DFT results

We ran r2SCAN+SOC on an orthorhombic intermetallic LaSn(001) slab in Cmcm, orthorhombic (11.0 Å thick film) (remark: doubtful: it includes the strain energy of another functional's geometry) and found that its E_surf is 0.8 J m⁻².
We ran HSE06 on a neutral P vacancy (next to 4 Co and 2 Ni) in Co3NiP4 in Pm (32-atom cell, from the pure elements) (remark: doubtful: it includes the strain energy of another functional's geometry) and found that its E_form is 0.7 eV.
We ran r2SCAN on MnFeNi2 in R3m (remark: doubtful) and found that its K0 is 165 GPa.
We ran HSE06 on nickel-site lithium (site 3 of 4) in tetragonal intermetallic Ti2Co3Ni4Al5 in P4mm, tetragonal (12.5% Li-doped) and found that its electronic DOS in a window of about ±0.4 eV centered on the Fermi energy is 0.352 states/eV per atom.
We ran GAM on a neutral nickel vacancy defect (site 3 of 3) in tetragonal intermetallic Zr2PdNi3In2 in P-4m2, tetragonal (32-atom supercell, elemental reference states) (remark: doubtful: it includes the strain energy of another functional's geometry) and found that its E_form is 1.9 eV.
When a tetragonal intermetallic Mg3VRh4(110) slab in P4/mmm, tetragonal (4.3 Å thick film) is calculated with LDA, the magnetic moment per atom is 0.0 μ_B/atom.
When selenium-site arsenic (site 4 of 6) in monoclinic magnesium cadmium zinc selenide (MgCd3Zn2Se6) in Cm, monoclinic (1 out of 18) is calculated with HSE03, the computed maximum gap around the Fermi energy is 0.980 eV, the net μ_spin per cell is 1 μ_B and the largest local magnetic moment (spin contribution) is 0.254 μ_B.
When silicon-site arsenic (next to 4 C) in tetragonal Si2C (disilicon carbide) in I-4m2, tetragonal (1 out of 20) is calculated with r2SCAN, the substitution energy is 3.0 eV.
We ran SevenNet-l3i5 (machine-learned potential) on indium-site aluminum (site 2 of 5) in monoclinic As3GaIn5P3 in Pm, monoclinic (1 out of 10) and found that its substitution energy is -0.7 eV.
When monoclinic manganese tin selenide (MnSnSe4) in C2/m, monoclinic is calculated with rVV10, the computed band gap is 0.0 eV.
We ran mBEEF on indium-site tin in rhombohedral titanium indium nitride (Ti2InN) in R-3m, rhombohedral (1 out of 7) and found that its electronic DOS in a window of about ±0.4 eV centered on the Fermi energy is 0.583 states/eV per atom.
When hexagonal intermetallic LaZnIn in P6_3mc, hexagonal is calculated with MS0, the electronic DOS in a window of about ±0.4 eV centered on the Fermi energy is 0.292 states/eV per atom.
When the (010) surface of monoclinic TbNbO4 (terbium orthoniobate) in C2/c, monoclinic (5.5 Å thick film) is calculated with HSE06, the largest local magnetic moment (spin contribution) is 5.886 μ_B.
When carbon-site phosphorus in tetragonal yttrium dicarbide in I4/mmm, tetragonal (1 out of 16) is calculated with optB88-vdW, the electronic DOS in a window of about ±0.4 eV centered on the Fermi energy is 0.264 states/eV per atom.
When a neutral potassium vacancy defect in tetragonal cesium potassium rhodium oxide (CsK2RhO2) in I4/mmm, tetragonal (30 atoms/cell) is calculated with r2SCAN, the net μ_spin per cell is 9 μ_B and the largest local magnetic moment (spin contribution) is 1.073 μ_B.
We ran r2SCAN on the (100) surface of SrCuGaSi2 in I-4m2 (4.3 Å film) and found that its mean nearest-neighbour distance is 2.566 Å, its film thickness (nucleus to nucleus) is 2.661 Å and its minimum atomic pair distance r_min is 2.366 Å.
When monoclinic ordered In0.25Al0.625Ga0.125Te0.5S0.5 in Cm, monoclinic is calculated with rVV10, the formation energy from the elements is -0.5 eV atom⁻¹.
We ran PBEsol on the (11-20) surface of BaPt in P63/mmc (7.5 Å film) and found that its work function is 2.7 eV.
We ran PBEsol+DMFT on Co5RuNi6Cu3 in P31m and found that its largest paramagnetic-state d-shell local moment at long times is 0.708 μ_B, its largest unscreened (instantaneous) d-shell local moment is 1.603 μ_B and its quasiparticle mass enhancement factor m*/mb is 1.951.
When molybdenum-site indium (site 2 of 2) in hexagonal Mo3Se6TaTe2 in P-6m2, hexagonal (16.7% In-doped) is calculated with r2SCAN+rVV10, the electronic DOS in a window of about ±0.4 eV centered on the Fermi energy is 0.336 states/eV per atom.
When monoclinic indium gallium aluminum nitride (In2Ga3Al2N7) in Cm, monoclinic is calculated with HSE06, the computed maximum gap around the Fermi energy is 2.366 eV and the computed occupied-unoccupied gap is 2.366 eV.
When a tetragonal N2SbU2(101) slab in I4/mmm, tetragonal (7.3 Å thick film) is calculated with LDA, the electronic DOS in a window of about ±0.2 eV centered on the Fermi energy is 1.929 states/eV per atom, the near-EF spin polarization is 97.66 % and the largest local magnetic moment (spin contribution) is 1.223 μ_B.
When a tetragonal SiTe4Tl2Zn(100) slab in I-42m, tetragonal (8.3 Å thick film) is calculated with HSE06, the mean nearest-neighbour distance is 2.762 Å, the film thickness (nucleus to nucleus) is 7.085 Å and the minimum atomic pair distance r_min is 2.504 Å.
We ran HSE06 on PbCd3SeTe3 in Pmm2 and found that its lattice parameter a is 4.715 Å, its cell parameter along the b axis is 9.253 Å and its cell length c is 6.702 Å.